Hf₅O₂N₅ in C2/m, No. 12
functional: r²SCAN
incompressibility: 255 GPa

Fe₂TiO₅ in Cc, No. 9
functional: r²SCAN+U
incompressibility: 202 GPa

SrCo₂(AsO₄)₂ in P1̄, No. 2
functional: r²SCAN+U
incompressibility: 73 GPa

BaZnPbSb in I4/mmm, No. 139
functional: r²SCAN+rVV10
incompressibility: 39 GPa

LuAu₃In₂ in P3̄m1, No. 164
functional: r²SCAN
incompressibility: 98 GPa

BeTi2B2O8 in I-42m
functional: r²SCAN+U
incompressibility: 237 GPa

NiSn(BO3)2 in R-3
functional: r²SCAN+U
incompressibility: 176 GPa

shandite-type Pd₃Tl₂S₂
functional: r²SCAN
incompressibility: 61 GPa

TlMg2SbO6 in R-3
functional: r²SCAN+rVV10
incompressibility: 149 GPa

KGe2Si5Sb in R3m
functional: r²SCAN+rVV10
incompressibility: 53 GPa

TaNb₃C₄ in Cmmm, No. 65
functional: GGA-PBEsol
incompressibility: 327 GPa

KLuO₂ in R3̄m, No. 166
functional: r²SCAN
incompressibility: 96 GPa

Nd2BeO4 in P21/c
functional: r²SCAN
incompressibility: 140 GPa

CaThV2O8 in I-4
functional: r²SCAN+U
incompressibility: 128 GPa

BeB₇P₈ in F4̄3m, No. 216
functional: r²SCAN
incompressibility: 156 GPa

CsSr₂LaNi₈P₈ in P4/nmm, No. 129
functional: r²SCAN
incompressibility: 74 GPa